With LDA, we obtain for TaSi (space group Cmmm) an energy of formation of -0.29 eV/atom.

Calculations on TiNbCuRuAl4 (space group P-4m2) (-1.5% uniaxial strain along [100]) with PET-OMAD-S (machine-learned potential) yield a volume of 14.7 Å³/atom.

With PBE, we obtain for Fe3O6Te (space group R3) a lattice constant a of 5.294 Å, a lattice constant c of 14.03 Å, a density of 5.721 g/cm³, a mean distance to the nearest neighbour of 2.008 Å, a shortest distance from Fe to its first shell of neighbours of 1.957 Å and a longest distance from Fe to its first shell of neighbours of 2.156 Å.

Calculations on CGePb2 (space group P-4m2) with PBEsol yield an energy of formation of 0.97 eV/atom.

Calculations on Heusler MnNi2Sn (space group Fm-3m) with PBE yield a net moment of 1.02 μB/atom. Experimentally, MnNi2Sn (Fm-3m) has a saturation moment per atom of 1.02 μB.

Calculations on PbCaHf2O6 (space group P4/mmm) (at 6 GPa) with HSE06@PBE yield a calculated band gap of 4.44 eV.

Calculations on F4PbSn (space group C222_1) (biaxially strained by +2% in the (010) plane) with PET-OMAD-S (machine-learned potential) yield an energy relative to the unstrained cell of 3.529 meV/atom and a mean in-plane stress, positive in tension of 1.532 GPa.

Calculations on CNb3P3Ta (space group R3m) with MACE-MPA-0 (machine-learned potential) yield a bulk modulus of 160 GPa.

With r2SCAN, we obtain for HgPb2Sn (space group Cm) (under 6 GPa pressure) a calculated band gap of 0.00 eV.

With PBEsol, we obtain for LaLuO3 (space group P2_1/m) (biaxially strained by +2.4% in the (100) plane) a longest distance from O to its first shell of neighbours of 2.628 Å and a strain normal to the (100) plane of -2.643 %.

Calculations on a 2D sheet of InSe with TPSS yield an electron affinity of 4.40 eV.

With TPSS, we obtain for Ba2O6SbTa (space group Fm-3m) a calculated band gap of 1.62 eV.